Calculated properties

According to B3LYP-D4/C-PCM with 12 explicit outer waters, the dication [Hf(C4H4O5)(H2O)5]²⁺ in water (dodecahedral, singlet, ligand bound by 1 alcohol O and 2 carboxyl O, protonated at carboxyl O; ligand, in any protonation state: L-malate) has a mean bond length from Hf to the ligand's alcohol O of 2.047 angstrom, a mean Hf–O_carboxyl distance of 2.240 angstrom, a mean Hf–O(H2O) bond length of 2.249 angstrom, a number of hydrogen bonds donated to outer-sphere water molecules of 9 and a hydrogen-bond number NHB (donor: outer waters, acceptor: solute) of 3. According to r2SCAN, Ti_i in amorphous NbN (initial guess: largest voids, structure relaxed, mean across sites) (remark: this method missed its lab check; a learned potential made the glass; some hops end in hardly any well; an estimate, as the glass settled further at some sites; the glass settled further at some sites; single hops understate the barrier to diffusion) has a transition-state solution energy for the easiest hop, relative to bulk titanium of 0.09 eV. According to PBEsol ΔSCF on r2SCAN geometries, silver on the silicon site in 4H-SiC (4H polytype, charge -3, on the Si site with 4 C at 1.88 to 1.89 Å, atom: C with 3 Si at 1.79 Å and 1 Ag at 2.14 Å, 2.1 Å from the defect) (remark: such values missed their lab check) has a C 1s core-level shift relative to the same site in the perfect crystal of -2.19 eV and a ΔEB(C 1s) relative to the perfect-crystal C site average of -2.16 eV. According to r2SCAN, tin on the titanium site in Ru1 Ti1 in Pm-3m, no. 221 has a partial charge on tin from Bader analysis of 0.34 e, a magnetic moment on the Sn atom of 0 μ_B, a relaxation volume ΔV_rel of 3.9 Å3, a d_min(Sn-Ru) of 2.71 angstrom and a d_min(Sn-Ti) of 3.06 angstrom. According to r2SCAN+rVV10//rev-vdW-DF2, the dissociation of MoOCl4* into MoOCl3* and Cl* on the Si-terminated Mo3Si(110) surface precovered with 8.9 Si atoms/nm² (lateral cell area: 1.35 nm²) (remark: the same calculation in rev-vdW-DF2 missed its lab check on clean surfaces' barriers; an adsorbed state may be short-lived; it may split as it lands; no saddle, as the path falls straight to the products; the top lies below the separated reactants or products) has a proposed-path barrier height above the adsorbed initial state of -0.01 eV. According to harmonic transition-state theory on RPBE//rev-vdW-DF2, the decomposition of Si2H6* to SiH3SiH2* + H* over silicon-terminated tetragonal MoSi2(112) with preadsorbed chlorine (4.8 atoms/nm²) (lateral cell area: 1.24 nm²) (remark: the surface itself rearranges; the layer rearranges into a higher form than its reference, and a lower one may exist; only an estimate, as no saddle converged) has a log₁₀(k_−1/s⁻¹), reverse step, per site with θ = 1 for each reacting adsorbate, T = 300 °C of 4.1. According to PBEsol on HSE06 geometries, osmium on the zirconium site in baddeleyite (ZrO2) (charge +1, spin 3/2, about C1 symmetry, nucleus: Os with 6 O at 1.90 to 2.04 Å, part of the defect and with the most spin) has a site spin magnetisation (Voronoi-cell integration) of 1.905 electrons. At the HSE06 on r2SCAN geometries level, a Ga atom (bonded to 5 O; 3.15 Å from the defect) at an O vacancy holding two H (charge +2; as one H on metal and a hydroxyl; the missing O was bonded to 2 Ga and 2 Zn; nearest metals Ga at 1.7 Å, Ga at 2.3 Å, Zn at 2.4 Å, Zn at 2.5 Å and Ga at 3.5 Å) in Ga-Zn-O in the amorphous phase (Ga:Zn at. ratio 2:1) (remark: such values missed their lab check; a learned potential made the glass) shows a ⁷¹Ga C_Q of 16.4 MHz. According to optB88-vdW on rev-vdW-DF2 geometries, an ordered monolayer of the thiol C6HF5S (R-SH → RS* + H*, R = pentafluorophenyl, H* on a surface anion) on bare anatase TiO2(101) (2.58 molecules per nm², 1 per cell) (remark: this kind of calculation missed its lab check; such changes were mostly too negative) has a ΔWF upon coating (vacuum-level offset, band bending not included) of 0.35 eV. According to HISS, an O vacancy near the amorphous-Al2O3/bixbyite-In2O3(001) interface (0.0 angstroms inside the Al2O3 (amorphous) from interface 2) (remark: one site in one model; one charge is only metastable; a nearby site is lower; a lower state of another sort isn't counted; includes a wider rearrangement of the stack; a lower structure may be missing; the same calculation in HSE06 missed its lab check) has a charge-transition level (+2/+1) above the valence band edge of bixbyite In2O3 of 3.67 eV. At the HSE06 ΔSCF on r2SCAN+rVV10 geometries level, a surface Hf atom (bonded to 3 O and 5 F, and to N of the adsorbate; 1.6 Å below the adsorbate-free surface's top heavy atom) beside intact adsorbed Zr(NMe2)4 on F-terminated m-HfO2(-111) (18.3 F nm⁻²) (adsorbed at an areal density of 0.76/nm²) (remark: its lab check passed, but had no case like this; the surface is metastable, as it has a lower form; a bond of the surface opens; less sure, as electrons probably drifted into a level that the hole pulls down; less sure for a transition metal in a compound) shows a Hf 4f7/2 binding energy shift relative to the substrate peak of 1.24 eV. According to r2SCAN, P substituting for Mo at the metastable form of the coincidence interface of tetragonal MoSi2(110) with O-terminated α-quartz SiO2(0001) (A = 1.59 nm² per solute, coincidence lattice of 9:7 surface meshes, azimuthal rotation 19°, SiO2 strained by 4.4% and 4%) (remark: not checked against measurements; an idealized interface, with no sites tried inside the SiO2; the partner has distorted; the clean interface may be only metastable; the host has moments that may be an artifact; the conductor would break within itself first; the fracture surfaces are metastable; the bare oxygen-rich face may have a lower form) has an E_seg,FS (substitutional site in bulk MoSi2, solute on the MoSi2 fracture surface, negative if favourable) of -7.38 eV. At the LAK ΔSCF on r2SCAN geometries level, an O atom (neighbours Ga at 1.78 Å (which has 3 O), Zn at 2.01 Å (5 O), In at 2.12 Å (5 O); 2.69 Å from the defect) at an O vacancy holding one H (charge +1; as H on metal; the missing O was bonded to 2 Ga and 1 Zn; nearest metals Ga at 1.8 Å, Ga at 1.9 Å, Zn at 2.2 Å, Ga at 2.9 Å and Zn at 3.4 Å) in a-InGaZnO (In:Ga:Zn = 1:3:2) (remark: not checked against measurements; a learned potential made the glass; without the cell's charged background, about 0.2 eV higher per unit of positive charge) shows an O 1s core-level shift (CLS) from the mean O binding energy in the pristine film of 0.00 eV. According to RPBE ΔSCF on r2SCAN+rVV10 geometries, an F atom (in F4W; bonded to W, and to W of the surface; F-W 1.99 Å, F-surface W 2.12 Å) of the adsorbed product of the step WF5* → WF4* + F* (earlier: WF6 dissociates at its bond to F) on clean W(110) (adsorbed at an areal density of 0.88/nm²) (remark: not checked against measurements; the product may have lower forms) has a F 1s BE shift (after adding the work function of the surface without adsorbates, reference: F attached to W in WF6 vapor) of -3.29 eV. According to PBEsol, the band of the antisymmetric Ge-O stretch of OH bonded to Ge (one mode per cell) at the reacting site after the step Ge-O-H* + HfCl4 → Ge-O-HfCl3* + HCl (earlier: GeCl4 binds at O-H and loses Cl as HCl, then H2O replaces the grafted group's Cl with OH, releasing HCl (three times)) on α-cristobalite SiO2(101) with a single-silanol density of 4.9 nm⁻² (A_cell = 1.6 nm²) (remark: the product may have lower forms) has an average length of the stretching bonds of 1.744 angstrom. At the HISS level, lithium on the gallium site adjacent to a hydrogen interstitial in monoclinic Ga2O3 (on Ga bonded to 4 O at 1.84 Å on average, magnetization 2 μB per cell at charge +1 and 1 μB per cell at charge 0) (remark: the host also self-traps holes; such barriers missed their lab check, and real ones can be far lower) shows an Eb (Marcus), hole capture, q = 0 of 0.01 eV. According to r2SCAN + harmonic transition-state theory, an O monovacancy close to the am-SiO2/beta-Ga2O3(-201) heterointerface (0.4 Å into the amorphous SiO2 from interface 1, total charge 0, reaction: the O vacancy + H2 → 2 H on its cations) (remark: one path at one site in one model; only H's modes are counted, with one too many at the saddle; no tunnelling; not checked against measurements) has a kf,H/kf,D at 125 °C of 1.0, a kf,H/kf,D at 400 °C of 1.1, a reverse H/D kinetic isotope effect at 125 °C of 1.1 and a reverse H/D kinetic isotope effect at 400 °C of 0.9. According to transition-state theory on HSE06-D3(BJ)//r2SCAN+rVV10, the ligand transfer F* + HCOOH → HCOO* + HF, which hands HCOO to a top La atom (originally bonded to 9 F) on LaF3(0001) slab (A = 1.33 nm² per surface cell) (remark: r2SCAN+rVV10 missed its lab check on barriers; a lower path may exist; the products lie above the transition state; the saddle may be that of another motion) has a log10 of the pseudo-first-order rate constant in s⁻¹ per free site, from the gas at 1 Torr and 250 °C of 4.7, a log10 of the pseudo-first-order rate constant in s⁻¹ per free site, from the gas at 1 Torr and 350 °C of 4.1, a log10 of the unimolecular rate constant in s⁻¹ at 150 °C, adsorbed state to transition state of 6.6, a log10 of the unimolecular rate constant in s⁻¹ at 250 °C, adsorbed state to transition state of 7.6 and a log10 of the unimolecular rate constant in s⁻¹ at 350 °C, adsorbed state to transition state of 8.3. According to r2SCAN with semicore states, a Zn atom (bonded to 4 O at 1.88 to 2.07 Å) in amorphous Ga-Zn oxide (Ga:Zn = 1:1) (defect-free, quenched sample 7) (remark: such values missed their lab check; a learned potential made the glass; the sign means little, as η is near 1) has a ⁶⁷Zn quadrupole coupling C_Q (eQV_zz/h) of 28.6 MHz. According to B3LYP-D4/C-PCM with no outer waters, [Au(C2O4)2]⁻ in aqueous solution (square planar, singlet, ligand bound by 4 carboxyl O; ligand, in any protonation state: oxalate) has a zero-point vibrational energy (ZPVE) of 140.6 kJ/mol and an Au coordination number of 4. According to PW6B95-D3(BJ)//ωB97X-D3(BJ), the gas-phase ligand exchange Rh(acac)(cod) + Al(CH3)2Cl → Rh(cod)Cl + Al(acac)(CH3)2 (acac: acetylacetonate, cod: 1,5-cyclooctadiene) (remark: not checked against measurements) has a H(products) − H(reactants) at 298 K of -49.8 kJ/mol. According to ωB97X-D3(BJ), the product complex of the gas-phase protolysis Mo((CH3)3CN)2(N(CH3)2)2 + N2H4 → Mo((CH3)3CN)2(N(CH3)2)(NH2NH) + HN(CH3)2 (multiplicity = 1) has a H–N distance (bond formed in the reaction) of 1.02 angstrom and a Mayer bond order of the H–N bond formed in the reaction of 0.92. According to harmonic transition-state theory on optB88-vdW//rev-vdW-DF2, NH3* dissociation to NH2* and H* on Ir(211) with 1.6 preadsorbed methylcyclopentadienyl groups per nm² (lateral cell area: 1.82 nm²) (remark: the same calculation in rev-vdW-DF2 missed its lab check on clean surfaces' barriers) has a log₁₀ of the forward rate constant kf (s⁻¹) at 200 °C of 4.9, a log₁₀ of the forward rate constant kf (s⁻¹) at 300 °C of 6.3, a log₁₀ of the forward rate constant kf (s⁻¹) at 400 °C of 7.3 and a log₁₀(k_−1/s⁻¹), reverse step, per site with θ = 1 for each reacting adsorbate, T = 300 °C of 0.1. At the RPBE//rev-vdW-DF2 level, the reaction Ru(cymene)(chd)* + O* → Ru(cyclo[C(CH(CH2)(CH3))CHCHC(CH3)CHCH])(chd)* + OH* on Ru(10-15) precovered with 5.9 O per nm² (1.69 nm² cell, chd: 1,3-cyclohexadiene, cymene: p-cymene) (remark: the layer rearranges into a higher form than its reference, and a lower one may exist; an adsorbate's ring lies on the surface, and has nearly left its metal; an adsorbed state may be short-lived; it may split as it lands; the barrier may be far too high, as the path may not begin at the reactant's lowest pose; the search may have missed a lower arrangement of the layer) shows an activation energy relative to the separately adsorbed reactants of 1.86 eV. At the LAK on r2SCAN geometries level, an O atom (bonded to 2 Ga and 1 Zn; 3.02 Å from the defect) at an O vacancy (charge 0; the missing O was bonded to 1 In and 2 Ga; nearest metals Ga at 1.8 Å, In at 1.8 Å, Ga at 2.6 Å, Ga at 3.3 Å and Ga at 3.3 Å) in a-InGaZnO (In:Ga:Zn = 1:4:1) (remark: such values missed their lab check; a learned potential made the glass) shows an oxygen-17 quadrupolar coupling C_Q of 4.23 MHz. According to r2SCAN, Os migration by the vacancy mechanism in Ni3Si in Pm-3m (on Ni's site, paired with a vacancy of Ni) (remark: not checked against measurements; activation energies built on it missed their lab check) has a migration barrier in all three dimensions of 1.51 eV and a peak energy of the highest impurity–vacancy exchange step, measured from the most strongly bound impurity–vacancy pair of 1.51 eV. At the r2SCAN+rVV10 level, a surface Co atom (bonded to H and 9 Co, and to P of the adsorbate; 0.1 Å above the adsorbate-free surface's top heavy atom) beside intact adsorbed PH3 on bare Co(0001) (coverage 1.19 per nm²) (remark: at best metastable, as a reacted form is lower) shows a d(Co–H) of 1.60 angstrom, a minimum bond distance r_min(Co–Co) of 2.43 angstrom, a length of the longest cobalt–cobalt bond of 2.55 angstrom and a Co–P bond length to the adsorbate of 2.20 angstrom. According to r2SCAN+rVV10//rev-vdW-DF2, atomic I adsorbed on Si-terminated CoSi2(111) precovered with 0.7 iPr-dad per nm² (1.49 nm² cell, iPr-dad: 1,4-diisopropyl-1,4-diazabutadiene) (remark: the same calculation in rev-vdW-DF2 missed its lab check on clean surfaces) has an adsorption energy (negative values indicate binding) of -2.73 eV. At the r2SCAN on HSE06 geometries level, tungsten on the hafnium site adjacent to a hydrogen interstitial in ordered Hf0.5Zr0.5O2 in Pc, no. 7 (polar orthorhombic phase, Hf and Zr in alternate (001) planes, charge 0, spin 1/2, about C1 symmetry, nucleus: Zr with 7 O at 2.04 to 2.26 Å, 3.49 Å from the atom with the most spin) (remark: hardly checked against measurements for such a metal; the isotropic part is numerically unsure by about 3 MHz; the isotropic part lacks core polarization; in a test radical the isotropic part was over 25% off the all-electron value) shows an a_iso(⁹¹Zr) of -8.48 MHz. According to HISS + transition-state theory with r2SCAN prefactors, oxygen vacancy (V_O) in amorphous tin zinc oxide with Sn:Zn = 1:1 (mean value over the sites) (remark: a learned potential made the glass; not checked against measurements) has a log10 rate constant (s⁻¹) at 100 °C for the lowest-barrier vacancy migration step, q = +2 of 5.0, a log10 rate constant (s⁻¹) at 250 °C for the lowest-barrier vacancy migration step, q = +2 of 7.3 and a log10 rate constant (s⁻¹) at 400 °C for the lowest-barrier vacancy migration step, q = +2 of 8.6. According to DLPNO-CCSD(T)/CBS//B3LYP-D4 plus ωB97M-V/SMD solvation, wet-etch acid hydrolysis of the Si-C bond of SiF3-CH2Cl by H3O⁺ in water (cluster model of a low-κ film as made or after plasma) (1 M etchant, 3 more waters treated explicitly, associative channel) (remark: this method missed its lab check; probably too high, as the hydronium must stay beside the bond) has a Δ‡G at 25 °C (greatest increase from the reactants or any preceding local minimum) of 194.4 kJ/mol and a log10 of the reaction rate per bond in 1/s from the Eyring equation at 25 °C with 1 M etchant of -21.3. At the DD-RSH-CAM level, palladium on the zirconium site in O4 Si1 Zr1 in I4_1/amd, no. 141 (remark: less sure for a partly filled d or f shell) shows an acceptor level (0/-1) above Ev of 2.31 eV, an acceptor level (0/-1) below Ec of 5.69 eV, a double acceptor level (-1/-2) above Ev of 3.13 eV, a double acceptor level (-1/-2) below Ec of 4.86 eV, a triple acceptor level (-2/-3) above Ev of 5.92 eV and a triple acceptor level (-2/-3) below Ec of 2.08 eV.